Simulation summary

crystal; symmetry; system; theory; result
SnGe5Se6; Pm, no. 6; neutral Se self-interstitial, 24-atom cell; optB86b-vdW; calculated energy of the lowest unoccupied state relative to the highest occupied state 0.092 eV
Si4C3Ge; I-42m; B substituting for Si, 1 in 16; DFT-PBE; calculated energy of the lowest unoccupied state relative to the highest occupied state 0.000 eV
CuAgIn2S4; P-4m2, no. 115; neutral In-on-Cu antisite defect, 32-atom cell; DFT-PBE; calculated energy of the lowest unoccupied state relative to the highest occupied state 0.000 eV
GeSb2Se2Te2; R3m; -; DFT (LDA); calculated energy of the lowest unoccupied state relative to the highest occupied state 0.149 eV
Sn2GeSi; P-4m2, no. 115; substitutional As on the Si site, 1 in 8; DFT-r2SCAN; calculated energy of the lowest unoccupied state relative to the highest occupied state 0.000 eV
tetradymite-type Sb2SeTe2; R-3m, no. 166; under +2% of biaxial strain in the (0001) plane; DFT (LDA); calculated energy of the lowest unoccupied state relative to the highest occupied state 0.016 eV
RuNiSi2; Pmn21, no. 31; substitutional Al on the Si site (site 2 of 2), 6.25% Al; DFT-r2SCAN; calculated energy of the lowest unoccupied state relative to the highest occupied state 0.000 eV
hexagonal Ge2Sb2Te5; -; substitutional P on the Te site (next to 3 Sb), 20% P; DFT (LDA); calculated energy of the lowest unoccupied state relative to the highest occupied state 0.000 eV
La2O3; C2/m, no. 12; substitutional N on the O site (12-fold site), under -4.5% of biaxial strain in the (11-20) plane, 1 in 15; DFT-HSE06; "calculated energy of the lowest unoccupied state relative to the highest occupied state 2.112 eV; net spin magnetisation per cell 1 Bohr magnetons; highest spin moment of any atom 0.754 Bohr magnetons"
SnMoS4; P-6m2, no. 187; substitutional Bi on the Sn site, 1 in 4; DFT (LDA); calculated energy of the lowest unoccupied state relative to the highest occupied state 0.000 eV
Ge7Si5; Cm; In substituting for Si (site 5 of 5), 10% In; GFN1-xTB (tight binding); calculated energy of the lowest unoccupied state relative to the highest occupied state 0.000 eV
Ge2BiSbS5; R3m, no. 160; neutral Sb-on-Bi antisite defect, 36-atom cell; HSEsol; calculated energy of the lowest unoccupied state relative to the highest occupied state 0.058 eV
BaTiO3; Cmm2, no. 35; substitutional N on the O site (6-fold site), under +2.4% of biaxial strain in the (110) plane, 1 in 18; HSE03; "calculated energy of the lowest unoccupied state relative to the highest occupied state 2.124 eV; net spin magnetisation per cell 1 Bohr magnetons; highest spin moment of any atom 0.638 Bohr magnetons"
In4Al2As3Sb3; P1; neutral Sb vacancy (next to 4 In), 24-atom cell; PBE+D3(BJ); calculated energy of the lowest unoccupied state relative to the highest occupied state 0.000 eV
chalcopyrite CdSnAs2; I-42d; Al substituting for Cd, 12.5% Al; DFT-r2SCAN; calculated energy of the lowest unoccupied state relative to the highest occupied state 0.000 eV
In4PN3; P-43m, no. 215; neutral In vacancy, 32-atom cell; DFT-PBEsol; calculated energy of the lowest unoccupied state relative to the highest occupied state 0.000 eV
Sb4Se3Te3; C2/m; Cl substituting for Se (6-fold site), 8.33% Cl; rVV10; calculated energy of the lowest unoccupied state relative to the highest occupied state 0.000 eV
GaSb-I; -; substitutional Se on the Sb site, 1 in 16; DFT-PBE; calculated energy of the lowest unoccupied state relative to the highest occupied state 0.000 eV
2H-CuInO2; P63/mmc, no. 194; neutral Cu-on-In antisite defect, 32-atom cell; DFT-PBE; calculated energy of the lowest unoccupied state relative to the highest occupied state 0.041 eV
Ge2STe; Pm, no. 6; substitutional Sb on the Te site, 25% Sb; rev-vdW-DF2; calculated energy of the lowest unoccupied state relative to the highest occupied state 0.000 eV
TaNb2P3; Fdd2, no. 43; -; TPSS; calculated energy of the lowest unoccupied state relative to the highest occupied state 0.000 eV
chalcopyrite ZnGeAs2; I-42d; Cd substituting for Zn, 1 in 8; optB88-vdW; calculated energy of the lowest unoccupied state relative to the highest occupied state 0.000 eV
AlGaNP; R3m, no. 160; -; PBEsol+D3(BJ); calculated energy of the lowest unoccupied state relative to the highest occupied state 0.000 eV
Hg4STe3; I-42m, no. 121; substitutional I on the S site, 1 in 4; DFT-r2SCAN; calculated energy of the lowest unoccupied state relative to the highest occupied state 0.000 eV